Simulation summary

Task: estimate the r2SCAN ΔSCF result for the nearest metal to an H on metal at an O vacancy holding one H (charge -1; with two electrons trapped on metals) in amorphous InGaZnO_x (In/Ga/Zn molar ratio 5/1/6) (remark: not checked against measurements; a learned potential made the glass; most sites may ionize in a larger cell; some sites include a lasting rearrangement of the glass; most sites are probably less stable than at charge +1).
Answer: 1σ width of the Zn 2p core-level shift (CLS) distribution for the 4 sites where that species is Zn 0.17 eV